Computed values

compound & symmetry & system & functional & remark & result & experimental value \\
\hline
rhombohedral Co$_{2}$Ni$_{2}$Cu & R$\bar{3}$m, #166 & - & MACE-MPA-0 (machine-learned potential) & - & shear modulus (Hill average) 92.76 GPa; Young's modulus (Hill average) 240.8 GPa; elastic constant C11 352.9 GPa; elastic constant C12 144.8 GPa; elastic constant C13 104.2 GPa; elastic constant C33 377.0 GPa & - \\
LuSc2F9 & Cmmm & neutral F vacancy (site 3 of 4), 24-atom cell & PBEsol & doubtful & calculated widest gap near the Fermi level 4.779 eV; calculated gap between filled and empty levels 0.435 eV & - \\
rhombohedral GeBi$_{2}$Se$_{2}$Te$_{2}$ & R3m, #160 & two-dimensional (2D) nanosheet, layer count 1 & LDA & doubtful & electron affinity 5.1 eV & - \\
PtNiGeSi & Pmn21 & (100) surface, 7.1 Å film & r²SCAN & - & density of states at the Fermi level 0.351 states/eV per atom & - \\
HT-clinoenstatite MgSiO$_{3}$ & - & (001) facet, film 7.4 angstroms in thickness & PBE+D3 & - & electron affinity 3.0 eV & - \\
tetragonal SnO & - & two-dimensional (2D) nanosheet, 4L & rev-vdW-DF2 & - & ionization energy 4.5 eV & SnO (P4/nmm): ionisation energy 4.65 eV (film, p-type, measured in air, photoelectron spectroscopy in air) \\
CdMnSeTe & R3m & (11-20) surface, 6.5 Å film & PBE & not the ground state; doubtful: it includes the strain energy of another functional's geometry & surface energy 0.3 J/m2 & - \\
cubic Cu$_{3}$NiAl$_{4}$ & Im$\bar{3}$m, #229 & - & LDA & doubtful: it includes the strain energy of another functional's geometry & formation energy -0.3 eV/atom & - \\
L10 NiCu & P4/mmm & (110) surface, 3.5 Å film & PBE & doubtful & density of states within about 0.2 eV of the Fermi level 1.861 states/eV per atom & - \\
trigonal PtCdAl$_{2}$ & P$\bar{3}$m1, #164 & (10$\bar{1}$0) facet, film 14.2 angstroms in thickness & PBE & - & density of states within about 0.2 eV of the Fermi level 0.332 states/eV per atom & - \\
tetragonal Hg$_{4}$ZnTe$_{5}$ & I$\bar{4}$m2, #119 & (100) facet, film 7.0 angstroms in thickness & LDA & - & ionization energy 5.2 eV & - \\
β-GaAlO$_{3}$ & - & - & PBE+D4 & doubtful: it includes the strain energy of another functional's geometry & formation energy -2.5 eV/atom & - \\
monoclinic Ag$_{3}$Cr$_{3}$SeS$_{2}$Te$_{3}$ & Cm, #8 & - & LDA & - & largest spin moment on one atom 2.612 μB; energy of mixing from AgCrSeTe and AgCrSTe in the R3m structure -3.481 meV/atom & - \\
monoclinic Al$_{6}$As$_{4}$SbP & Cm, #8 & (010) facet, film 12.3 angstroms in thickness & HSE06@PBE & - & ionization energy 5.6 eV & - \\
orthorhombic Ga$_{2}$Al$_{2}$SbAs$_{3}$ & Fmm2, #42 & - & PBEsol & doubtful & mean electronic relative permittivity 13.62 & - \\
trigonal TiTaNbC$_{3}$ & P3m1, #156 & neutral Ta on the Nb site ($\mathrm{Ta_{Nb}}$), 24 atoms per supercell & PBE & - & density of states within about 0.4 eV of the Fermi level 0.327 states/eV per atom & - \\
monoclinic SnGeSSe$_{3}$ & Cm, #8 & two-dimensional (2D) nanosheet, layer count 1 & PET-OMAD-S+D3(BJ) (machine-learned potential) & - & cleavage energy 0.6 J/m2 & - \\
tetragonal HfTiO$_{4}$ & P$\bar{4}$2$_{1}$m, #113 & (100) facet, film 7.1 angstroms in thickness & PBEsol & - & ionization energy 7.6 eV & - \\
rhombohedral ScSbSTe$_{2}$ & R3m, #160 & two-dimensional (2D) nanosheet, 2L & PBE+D3(BJ) & doubtful & work function 3.1 eV & - \\
stannite Cu$_{2}$HgGeS$_{4}$ & - & neutral Hg vacancy ($\mathrm{V_{Hg}}$), biaxially strained by +1.5% in the (001) plane, cell of 32 atoms & PBEsol & - & calculated gap between filled and empty levels 0.000 eV & - \\
TaMoS$_{4}$ & - & Sb on the Mo site ($\mathrm{Sb_{Mo}}$) in a sheet, 16.7% Sb doping & PBE & - & density of states within about 0.4 eV of the Fermi level 0.315 states/eV per atom & - \\
HfTi3N4 & R-3m & neutral N vacancy (next to 6 Ti), 32-atom cell & PBEsol & - & density of states within about 0.4 eV of the Fermi level 0.390 states/eV per atom & - \\
tetragonal VTaO$_{4}$ & I$\bar{4}$m2, #119 & - & PBEsol & - & lattice constant a 3.873 Å; lattice constant c 9.657 Å; density 6.784 g/cm³; mean distance to the nearest neighbour 1.975 Å; shortest distance between two atoms 1.969 Å & - \\
monoclinic H$_{4}$CoO$_{2}$Cl$_{2}$ & C2/m, #12 & - & TPSS & - & calculated widest gap near the Fermi level 1.107 eV; calculated gap between filled and empty levels 1.107 eV & - \\
4H-SiC & P63mc & neutral C-on-Si antisite (site 2 of 2), 32-atom cell, C-rich & PBE+D3(BJ) & - & formation energy 3.3 eV & - \\
LaMnAs & P4/nmm & - & PBEsol & - & volume 20 Å³/atom & - \\
monoclinic NbAs$_{2}$ & C2/m, #12 & - & LDA & doubtful: it includes the strain energy of another functional's geometry & formation energy -0.6 eV/atom & - \\
D023 HfAl$_{3}$ & I4/mmm, #139 & Sc on the Hf site ($\mathrm{Sc_{Hf}}$), substitution level 1/10 & PBE & doubtful: it includes the strain energy of another functional's geometry & substitution energy -0.2 eV & - \\
Al2AsP & P3m1 & neutral P-on-As antisite (site 2 of 3), 48-atom cell, from the pure elements & MACE-MPA-0 (machine-learned potential) & - & formation energy -0.3 eV & - \\
orthorhombic CoNiSi$_{2}$ & Pmc2$_{1}$, #26 & - & PBEsol & - & lattice constant a 3.117 Å; lattice constant b 5.741 Å; lattice constant c 5.182 Å; density 6.225 g/cm³; mean distance to the nearest neighbour 2.255 Å; shortest distance between two atoms 2.240 Å & - \\
TiSnSe4 & P2/m & - & PBE+D3(BJ) & - & formation energy -0.7 eV/atom & - \\
IrNi2CuPtAl5 & Cm & - & WC & - & density of states within about 0.4 eV of the Fermi level 0.346 states/eV per atom & - \\